Formula	Space group	Case	Method	Result
AuCsF6	#166	+1% biaxial strain in (0001), no Poisson relaxation	PBEsol+D3(BJ)	energy relative to the unstrained cell 0.440 meV/atom; mean in-plane stress, positive in tension 0.475 GPa
ordered Sc0.5In0.5N	#156	under uniaxial strain of -1.5% in the [1-100] direction	LDA	energy relative to the unstrained cell 1.366 meV/atom; uniaxial stress, positive in tension -1.982 GPa